Computed values

Crystal & System & Theory & Remark & Thermochemical threshold energy at 0 K [eV] \\
\hline
gas-phase dissociative ionization e⁻ + CoCp(CNMe) → Co(CNMe) + Cp⁺ + 2 e⁻ & CNMe: methyl isocyanide & B2GP-PLYP-D3(BJ)//ωB97X-D3(BJ) & not checked against measurements & 12.26 \\